PBE predicts that monoclinic NbTaY2O8 (C2) (under biaxial strain of +2% in the (001) plane) has a calculated Eg (direct) of 3.991 eV.
PBE gives a freestanding sheet of W2HfS3Se3 (ε_biax = +0.5% in plane) a calculated Eg (direct) of 0.549 eV.
revPBE+D3(BJ) gives tetragonal CaSrNa5P3 (I-4m2) a calculated Eg (direct) of 0.899 eV.
PBE predicts that orthorhombic Zr2LaRbO6 (Amm2) ((001) biaxial strain, ε∥ = +2.4%, ε⊥ = 0) has a calculated Eg (direct) of 3.632 eV.
Experiment gives unstrained SnO2 (P42/mnm) a band gap of 3.6 eV (0 K). PBE predicts that rutile SnO2 (P42/mnm) (under biaxial strain of +2.4% in the (110) plane) has a calculated Eg (direct) of 0.181 eV.
GW (G₀W₀@PBEsol) gives trigonal ordered Na1.5Li1.5As (P3m1) a calculated Eg (direct) of 1.223 eV.
GW (G₀W₀@PBE) gives H2CdGeO4 (Pm) (-3% biaxial strain in the (001) plane) a calculated Eg (direct) of 3.336 eV.
Measurements on GaAs0.75Sb0.25 (alloy, F-43m) find a band gap of 1.08 eV (film, 300 K, photoemission). HSE06 gives rhombohedral ordered GaAs0.75Sb0.25 (R3m) (under biaxial strain of -2.4% in the (0001) plane) a calculated Eg (direct) of 0.504 eV.